Calculated properties

Al1 As4 Mn3 Mo1 (space group Cm, #8) | r2SCAN+rVV10 (remark: the magnetic order is undecided) | maximum local magnetic moment 4.05 μ_B | volume magnetization μ0M 0.00 T | spin polarization ratio at the Fermi energy (absolute value) 0.00 % | energetic preference for ferromagnetism over the lowest-lying alternative ordering -48 meV per magnetic atom
FeNi (space group Pmma), (100) surface | DFT-r2SCAN | surface formation energy 2.2 J/m2
B4 Cr2 Ta1 V3 (space group I4/m, #87) | DFT-r2SCAN | enthalpy of formation -0.7 eV/atom
Al1 B1 Mn3(110) (space group Pm-3m, #221) | DFT-r2SCAN | electron work function 3.7 eV